DFT results

anhydrite (CaSO4) (Cmcm) (+0.5% biaxial strain in the (100) plane) was studied in PBEsol, where its strain energy equals 0.145 meV/atom and its avg. in-plane stress (+ = tension) equals 0.842 GPa. Sn₂Ag₅Hf (Pmm2, #25) (+2% equibiaxial strain in (100), other strain components zero) was studied in PET-OMat-S (machine-learned potential), where its strain energy equals 8.626 meV/atom and its avg. in-plane stress (+ = tension) equals 3.309 GPa.